First-principles data

Q: What does PBEsol give for BAlNP [R3m] (+2% biaxial strain in the (0001) plane) (remark: without LO-TO splitting)?
A: The top optical phonon is 846 cm⁻¹.

Task: estimate the MACE-MPA-0 (machine-learned potential) result for HgSiBi2 [P3m1] (remark: without LO-TO splitting).
Answer: top optical phonon 256 cm⁻¹